Simulation summary

At the HSE06, on the structure from r²SCAN level, Na2WO4 (C2/c) shows a high-frequency dielectric constant (HSE06) of 3.11.
According to r2SCAN meta-GGA, LaC6 (No. 191) has an atomic volume of 11.2 A^3/atom.